Computed values

a free-standing (111) film of 6 cation layers cut from polar orthorhombic (Pca21) Hf0.5Zr0.5O2, polar axis c, Hf and Zr in alternate planes, with 1 × (OH⁻ added on the positive face and H⁺ added on the negative face), doped with 1 Ti for Hf per 45 Å² cell, dopants in the outermost cation layer at the polarization's negative face
functional: LDA on r2SCAN+rVV10 geometries
remark: not checked against measurements; sensitive to the arrangement of H
doping-induced change in the vacuum level difference (positive polar surface minus negative polar surface): -0.11 eV

Ga-doped MgZnO$_2$ (Pmc2₁), 6.25% Ga_Zn, 1.3×10²¹ cm⁻³, chemically ordered alloy, periodic neutral impurities, r2SCAN lattice of the undoped host, spin-orbit coupling neglected
functional: TASK on r2SCAN geometries
remark: not checked against measurements
E$_F$ relative to the CB edge: 1.023 eV

near-interface V_W in a-HfO$_2$/1L WSe$_2$, 3.2 Å into monolayer WSe$_2$ from interface 1, site bonded to 6 Se
functional: HSE06+D3(BJ)
remark: one site in one model; the carrier is trapped on other atoms nearby; the defect moves or rebonds away from this site; this method missed its lab check
vertical charge transition level (+2 → +1, at the charge-+2 geometry) above the valence band edge of monolayer WSe$_2$: 0.47 eV
relaxation energy after the vertical transition from charge +2 to +1: 0.18 eV
vertical charge transition level (+1 → +2, at the charge-+1 geometry) above the valence band edge of monolayer WSe$_2$: 0.05 eV
relaxation energy after the vertical transition from charge +1 to +2: 0.25 eV
mass-weighted displacement ΔQ between charge states +2 and +1: 2.3 amu^½ Å

zinc blende Zn0.67Mg0.33O with Sc on 8.33% of the cation sites and compensating vacancies on 4.17% of the cation sites, stress-free, one quasi-random Zn26Mg16Sc4O48 cell
functional: r2SCAN+rVV10
average Bader charge of Zn: 1.26 e
average Bader charge of Mg: 1.73 e
average Bader charge of Sc: 2.00 e
average Bader charge of O: -1.43 e